{"compound": "Al2GaZr", "space_group": "#123", "system": "(112)-oriented surface", "method": "r2SCAN", "work function [eV]": 4.1}
{"compound": "Sr3CuZn2Si3", "space_group": "Cmcm", "system": "(312) surface", "method": "r2SCAN", "work function [eV]": 3.4}
{"compound": "WTaB2", "space_group": "#11", "system": "(001)-oriented surface", "method": "r2SCAN", "work function [eV]": 3.8}
{"compound": "Au2AgZr6", "space_group": "#69", "system": "(001)-oriented surface", "method": "PBEsol", "work function [eV]": 4.4}